Calculated properties

With PET-OMat corrected by r2SCAN, by classical dynamics, we obtain for Na3Er2Cl9 (R32, #155) (element: Na, temperature: 600, vacancies: 2) a log₁₀ D*(Na) (value or upper bound, 600 K, 2% Na vacancies, MD with a DFT-corrected MLIP) of -6.94 cm²/s and a log σ_ion (or upper bound) for Na from DFT-corrected MLIP MD at T = 600 K and 2% Na-site vacancy concentration of -2.36 S/cm.
Calculations on K2Zn2BeO4 (P-1, #2) with r2SCAN yield a calculated band gap of 3.0 eV.